Computed values

Formula; Symmetry; Case; Method; Average surface energy [J/m^2]; Directionally averaged mean tensile surface stress f [N/m]
cubic TaRuRhZn(111); F-43m; Zn termination above Ru and, on the other side, Rh termination above Ta; r2SCAN; 2.95; 2.4
tetragonal Ti2Bi(101); I4/mmm; half a layer of Bi termination above Ti; r2SCAN; 1.38; 0.8